Calculated properties

When gaseous YF3 is calculated with PBE0-D3(BJ), the r(Y-F) between the central atom and the ligand is 1.991 Å, the IAO partial charge of the central Y atom is 1.73 e and the Bader charge of the central Y atom is 2.34 e.
We ran ωB97X-D3(BJ) on gaseous YF2⁺ (singlet, cation of: yttrium difluoride) and found that its Y–F distance (center to ligand) is 1.916 Å and its F–Y–F valence angle is 114 degrees.